DFT results

W₂VN₃ (space group Amm2, no. 38), neutral N vacancy (next to 6 W), 30-atom cell by r²SCAN => density of states within about 0.4 eV of the Fermi level 0.370 states/eV per atom